Calculated properties

ωB97M(2) with measured sublimation enthalpies and rev-vdW-DF2's formation energy of the solid run on reaction Ti(N(CH3)2)3Cp(g) + 2 SiH4(g) → TiSi2(s) + CpH(g) + 3 CH3NCH2(g) + 5 H2(g) (remark: the same calculation in ωB97M-V missed its lab check) finished: reaction enthalpy ΔH at T = 298 K = 3.36 eV
ωB97M-V/SMD//B3LYP-D4 with 12 explicit outer waters and a learned potential's vibrations run on the aqueous conversion of [Hf(C4H3O5)(OH)3]²⁻ (octahedral, singlet, ligand bound by 1 alcohol O and 2 carboxyl O) to [Hf(C4H3O5)(OH)3(H2O)]²⁻ (octahedral, singlet, ligand bound by 1 alcohol O and 1 carboxyl O), balanced by liquid water; ligand, in any protonation state: L-malate (remark: not checked against measurements; unsure by about 10 kJ/mol) finished: Gibbs energy change under standard-state conditions at 25 °C = 7.0 kJ/mol
r2SCAN molecular dynamics run on clean Mo(110), one impact of a neutral 50 eV Ar atom, incident along the normal, aimed at a point 0.1 Å from the middle of the widest gap between the top atoms, on a line that passes 1.56 Å from Mo at the top and 1.72 Å from Mo at the top, slab at 0 K, at the moment of the greatest force on the projectile (remark: one trajectory, not a mean) finished: force acting on the projectile = 71.4 eV/Å, d(projectile–nearest Mo) = 1.47 angstrom, signed depth of the projectile from the uppermost host atom (positive downward) = 0.89 angstrom, projectile KE = 3.46 eV
DD-PBE0 on HSE06 geometries run on wurtzite AlN (space group P63mc), Ge on Al's site next to interstitial H, charge +1, spin 1/2, about Cs symmetry, nucleus: Al with 4 N at 1.88 to 1.90 Å, 3.96 Å from the atom with the most spin (remark: this charge is never the stable one) finished: ²⁷Al nuclear quadrupole coupling constant (NQCC) = 1.92 MHz, Voronoi spin population of the atom = 0.012 electrons
r2SCAN with a full core hole run on a-Ga-Zn-O (cation ratio Ga:Zn = 1:1), O atom (of a hydroxyl; neighbours Ga at 1.85 Å (which has 4 O), Zn at 1.97 Å (4 O); H at 0.984 Å; 0.98 Å from the defect) at interstitial H (charge +1; as a hydroxyl; nearest metals Ga at 2.4 Å, Zn at 2.5 Å, Ga at 2.6 Å, Zn at 3.1 Å and Zn at 3.1 Å), 1 eV broadening, energy scale calibrated to ZnO's measured peak (remark: such values missed their lab check; a learned potential made the glass; includes a lasting rearrangement of the glass) finished: leading-edge position of the O K-edge XAS at σ_abs = 0.25 Mb = 533.83 eV, centroid energy of the O K-edge absorption spectrum between 528 and 548 eV = 539.70 eV, energy of the absorption maximum in the single-peaked O K-edge spectrum = 538.8 eV
r2SCAN+rVV10//rev-vdW-DF2 run on the reaction SiClF2* → SiClF* + F* on Si-terminated ZrSi2(021) (axes c < a < b) (remark: the same calculation in rev-vdW-DF2 missed its lab check) finished: activation energy (Ea) relative to the adsorbed reactant state = 1.12 eV
PBE0-D3(BJ)/SMD//B3LYP-D4 run on aqueous cleavage of the Si-O bond of Si(OH)3-OH by water (helped by NH4⁺), 3 further explicit waters, etchant at 1 mol/L, associative path (remark: this method missed its lab check) finished: ΔGRC relative to isolated reactants (T = 25 °C) = 13.7 kJ/mol, G(adduct intermediate) − G(separated reactants) at 25 °C = 85.7 kJ/mol, product-complex free energy at 25 °C, referenced to the free reactants = 14.9 kJ/mol
PBEsol + transition-state theory with r2SCAN vibrations run on Pd monovacancy on the Si termination of MnP-type PdSi(011), ideal cut, lowest-energy termination (remark: the same calculation in r2SCAN missed its lab check on pure metals' adatoms; its lowest form is Si vacancy plus Si on Pd's site; a lower path may exist; this ideal face wouldn't be stable in equilibrium) finished: base-10 logarithm of the defect diffusion coefficient (cm²/s) across [100] at 300 °C = -11.5, log10 of the surface mass-transport diffusivity δD (cm³/s) at 100 °C across [100], stoichiometric crystal = -30.0, log10 of the surface mass-transport diffusivity δD (cm³/s) at 300 °C across [100], stoichiometric crystal = -22.8, log10 of the surface mass-transport diffusivity δD (cm³/s) at 400 °C across [100], stoichiometric crystal = -20.9